First-principles data

| formula | symmetry | theory | elastic shear modulus [GPa] | elastic modulus [GPa] |
|---|---|---|---|---|
| hexagonal ordered CsW1.5Mo1.5Te1.5Se1.5 | P-6 | r2SCAN+rVV10 | 17 | 44 |
| tetragonal ZrIn2 | I4_1/amd | DFT (r2SCAN) | 50 | 128 |
| Mg2FeAl3O8 | Imm2 | r2SCAN+U | 111 | 282 |
| orthorhombic PaNbO5 | Pbcm | DFT (r2SCAN) | 70 | 186 |
| MgNb2N3 | P-31m | DFT (r2SCAN) | 177 | 434 |
| CaAl2C2 | P63/mmc | DFT (r2SCAN) | 101 | 241 |
| AgAsSe2 | R-3 | r2SCAN+rVV10 | 13 | 36 |
| tetragonal ErCo2B2 | I4/mmm | DFT (r2SCAN) | 121 | 289 |
| CaCdO2 | R-3m | DFT (r2SCAN) | 60 | 156 |
| tetragonal ordered Ge0.5Si0.5C | P-4m2 | DFT (r2SCAN) | 180 | 420 |
| trigonal Hf7C5Cl4 | P-3m1 | DFT (r2SCAN) | 39 | 96 |
| Tl2Ag2HgZn3As4Se12 | P1 | DFT (r2SCAN) | 10 | 26 |